{"compound": "AlCTi2 MAX phase", "method": "PBEsol", "bulk resistivity at room temperature [μΩ-cm]": 11.2, "experiment": "resistivity 22.6 μΩ cm (298 K, electrical conductivity)"}
{"compound": "Mo3W", "space_group": "Cmmm, No. 65", "method": "r2SCAN", "bulk resistivity at room temperature [μΩ-cm]": 5.6}
{"compound": "Ti3Mo", "space_group": "Cmcm", "method": "PBEsol", "remark": "doubtful", "bulk resistivity at room temperature [μΩ-cm]": 83.3}
{"compound": "V5W4", "space_group": "P-3m1, No. 164", "method": "PBEsol", "bulk resistivity at room temperature [μΩ-cm]": 10.2}
{"compound": "PtRu", "space_group": "P-3m1, No. 164", "system": "on the lattice of RuNi", "method": "r2SCAN", "bulk resistivity at room temperature [μΩ-cm]": 11.1}
{"compound": "AlGaSrZn2", "space_group": "Imm2, No. 44", "method": "r2SCAN", "bulk resistivity at room temperature [μΩ-cm]": 13.7}
{"compound": "C4MoTa2W", "space_group": "Pmm2, No. 25", "system": "on the lattice of Ta2WMoN4", "method": "PBEsol", "bulk resistivity at room temperature [μΩ-cm]": 42.6}
{"compound": "GeSiTa4", "space_group": "I422, No. 97", "method": "PBEsol", "bulk resistivity at room temperature [μΩ-cm]": 44.8}
{"compound": "Mo4Ta3", "space_group": "R-3m, No. 166", "method": "r2SCAN", "bulk resistivity at room temperature [μΩ-cm]": 5.2}
{"compound": "RuTi2Zr", "space_group": "P4/mmm, No. 123", "method": "r2SCAN", "bulk resistivity at room temperature [μΩ-cm]": 29.3}
{"compound": "Al2BaMgSi", "space_group": "Imm2, No. 44", "method": "PBEsol", "bulk resistivity at room temperature [μΩ-cm]": 40.9}
{"compound": "NTi2Zr", "space_group": "Cmmm, No. 65", "method": "r2SCAN", "bulk resistivity at room temperature [μΩ-cm]": 20.3}